Simulation summary

NiCuSb2 (space group P-3m1), -1% biaxial strain in the (11-20) plane | DFT (PBEsol) | softest optical mode frequency at q = 0 (negative if unstable) 116.5 1/cm
rhombohedral SrCaNCl (space group R3m) | r2SCAN meta-GGA | CBM effective mass 0.57 m₀
ZrSnS2Te2 (space group P3m1), +1.5% uniaxial strain along [11-20] | r²SCAN+D3(BJ) | cell volume per atom 27.4 A^3/atom
tetragonal V4CrFe (space group P4/mmm), (001) in-plane biaxial strain of +1% | DFT-LDA | cell volume per atom 11.8 A^3/atom